r2SCAN meta-GGA gives AlYIn2O6 [P3m1] (at 9 GPa) (remark: doubtful) a hole effective mass (harmonic mean over directions) of 6.781 m₀.
DFT (PBEsol) predicts that hexagonal PbSe$_2$Zn [#187] (remark: doubtful: the gap is so narrow that the bands may be inverted) has a hole effective mass (harmonic mean over directions) of 0.988 m₀.
LAK gives triclinic GeMg$_4$N$_8$Si$_3$ [#1] a hole effective mass (harmonic mean over directions) of 1.613 m₀.
r2SCAN meta-GGA gives rhombohedral Al$_6$GaN$_7$ [#160] (P = 5 GPa) a hole effective mass (harmonic mean over directions) of 0.734 m₀.
SCAN predicts that tetragonal O$_8$Si$_2$SnTi [#115] (remark: doubtful) has a hole effective mass (harmonic mean over directions) of 2.056 m₀.
MS2 gives monoclinic AlAs$_4$BGa$_2$ [#6] a hole effective mass (harmonic mean over directions) of 0.174 m₀.
DFT (PBE) predicts that trigonal Cu$_2$GaO$_4$Sc [#164] (remark: doubtful) has a hole effective mass (harmonic mean over directions) of 1.367 m₀.
DFT (PBEsol) gives cubic perovskite BaO$_3$Ti (P = 6 GPa) (remark: doubtful) a hole effective mass (harmonic mean over directions) of 1.153 m₀.
DFT (PBEsol) gives monoclinic CuSe$_2$Y [#14] (biaxially strained by -3% in the (100) plane) a hole effective mass (harmonic mean over directions) of 0.347 m₀, an E$_{strained}$ − E$_{unstrained}$ of 17.04 meV atom⁻¹ and an average of the two in-plane principal stresses (tension taken as positive) of -4.589 GPa.
DFT-LDA gives rhombohedral CaF$_4$Pb [#166] a hole effective mass (harmonic mean over directions) of 4.533 m₀.
In the lab, TeZn (F-43m) shows a hole mass of 0.6 m_e (300 K). DFT (PBE) gives cubic TeZn [#216] a hole effective mass (harmonic mean over directions) of 0.187 m₀.
DFT (PBE) predicts that In5ScN6 [Pmm2] (remark: doubtful: the gap is so narrow that the bands may be inverted) has a hole effective mass (harmonic mean over directions) of 0.150 m₀.
r2SCAN+D3(BJ) gives trigonal InN$_3$Sc$_2$ [#164] (biaxially strained by +2% in the (10$\bar{1}$0) plane) a hole effective mass (harmonic mean over directions) of 0.437 m₀.
rSCAN gives orthorhombic AlAsInP [#25] (under +3% shear between [100] and [001]) a hole effective mass (harmonic mean over directions) of 0.233 m₀, an E$_{strained}$ − E$_{unstrained}$ of 3.470 meV atom⁻¹ and a tangential stress of 1.538 GPa.
DFT (PBE) predicts that berlinite (AlPO4) [P3121] (remark: doubtful) has a hole effective mass (harmonic mean over directions) of 3.733 m₀.
r2SCAN meta-GGA predicts that orthorhombic GeHf$_2$O$_6$ [#21] (biaxially strained by -2% in the (100) plane) (remark: doubtful) has a hole effective mass (harmonic mean over directions) of 2.748 m₀.
BLYP predicts that orthorhombic O$_8$Si$_3$Sn [#71] has a hole effective mass (harmonic mean over directions) of 1.477 m₀.
DFT (PBEsol) predicts that a free-standing 2D crystal of BrISr has a hole effective mass (harmonic mean over directions) of 0.866 m₀ and an average in-plane Young's modulus of the sheet of 14.92 N/m.
DFT (PBE) gives the indium aluminum gallium oxide In2AlGaO6 [R3] a hole effective mass (harmonic mean over directions) of 1.756 m₀, a Hill shear modulus of 79.18 GPa, an E$_{VRH}$ of 204.3 GPa, an elastic tensor component C$_{11}$ of 320.2 GPa and an elastic tensor component C$_{12}$ of 142.1 GPa.
DFT (PBE) predicts that orthorhombic BrCl$_3$K$_4$ [#47] has a hole effective mass (harmonic mean over directions) of 0.958 m₀.
DFT (PBE) gives a free-standing 2D crystal of HfS$_2$ a hole effective mass (harmonic mean over directions) of 0.259 m₀.
DFT (PBEsol) gives monoclinic Ge$_3$N$_8$Si$_3$ [#9] (biaxially strained by +1% in the (001) plane) (remark: doubtful) a hole effective mass (harmonic mean over directions) of 1.262 m₀.
DFT (PBE) gives trigonal Al$_3$As$_2$Sb [#156] a hole effective mass (harmonic mean over directions) of 0.278 m₀.
r2SCAN meta-GGA predicts that tetragonal NbO$_8$ScSi$_2$ [#119] (biaxially strained by -3.6% in the (110) plane) has a hole effective mass (harmonic mean over directions) of 2.494 m₀, an E$_{strained}$ − E$_{unstrained}$ of 32.79 meV atom⁻¹ and an average of the two in-plane principal stresses (tension taken as positive) of -14.03 GPa.